DFT results

- YCuOSe in P4mm, share: 20: PBE0 with 20% exact exchange Eg (PBE0, α = 20%) 2.07 eV [expt.: YCuOSe (tetragonal, P4/nmm): optical gap 2.58 eV (powder, direct, diffuse reflection)]